Computed values

rev-vdW-DF2 run on reaction Al(CH2CHCH2)(N(CH3)2)2* → Al(CH2CHCH2)(N(CH3)2)* + N(CH3)2* on Al-terminated Ni2Al3(10-11) finished: breaking Al-N bond distance at the TS = 2.97 Å, TS imaginary mode frequency with a frozen slab (absolute value) = 164 cm^-1, net atomic Bader charges summed over the adsorbate in the transition state = -2.48 e, E_ZPE(TS) − E_ZPE(IS) = -0.05 eV
rev-vdW-DF2 run on reaction Al(CH3CH(CH2)CH3)(iPr-amd)* → Al(CH3CH(CH2)CH3)* + iPr-amd* on Al-terminated NiAl(100), iPr-amd: N,N'-diisopropylacetamidinate (remark: DFT didn't follow the whole path) finished: breaking Al-N bond distance at the TS = 3.12 Å, TS imaginary mode frequency with a frozen slab (absolute value) = 60 cm^-1, E_ZPE(TS) − E_ZPE(IS) = -0.05 eV
rev-vdW-DF2 run on loss of N(CH3)2 from adsorbed Al(N(CH3)2)Cl, giving AlCl* + N(CH3)2* on Al-terminated D023-ZrAl3(110) finished: breaking Al-N bond distance at the TS = 3.07 Å, TS imaginary mode frequency with a frozen slab (absolute value) = 129 cm^-1, net atomic Bader charges summed over the adsorbate in the transition state = -0.97 e, E_ZPE(TS) − E_ZPE(IS) = -0.04 eV
rev-vdW-DF2 run on reaction Al(N(CH3)2)3* → Al(N(CH3)2)2* + N(CH3)2* on Al-terminated θ-CuAl2(001) precovered with 2.2 hfac per nm², 1.83 nm² cell, hfac: hexafluoroacetylacetonate (remark: the layer has a lower arrangement that the search missed; the surface itself rearranges; the layer rearranges into a higher form than its reference, and a lower one may exist; the search may have missed a lower arrangement of the layer) finished: breaking Al-N bond distance at the TS = 3.02 Å, TS imaginary mode frequency with a frozen slab (absolute value) = 45 cm^-1, net atomic Bader charges summed over the adsorbate in the transition state = 0.09 e, E_ZPE(TS) − E_ZPE(IS) = 0.00 eV
rev-vdW-DF2 run on the reaction AlH(N(CH3)3)* → AlH* + N(CH3)3* on Al/Ru-terminated RuAl(110) finished: breaking Al-N bond distance at the TS = 3.61 Å, TS imaginary mode frequency with a frozen slab (absolute value) = 84 cm^-1, net atomic Bader charges summed over the adsorbate in the transition state = 0.72 e, E_ZPE(TS) − E_ZPE(IS) = -0.10 eV